DFT results

Ba4AsSbBr2 [P2/m, monoclinic] by r2SCAN -> frequency of the highest optical mode at Γ in the computed cell 135.5 cm^-1
InGa3SbAs3 [Pm, monoclinic] by r2SCAN -> frequency of the highest optical mode at Γ in the computed cell 257.6 cm^-1, formation energy referenced to the Pmm2 phases of InGa3As4 and InGa3Sb4 21.84 meV per atom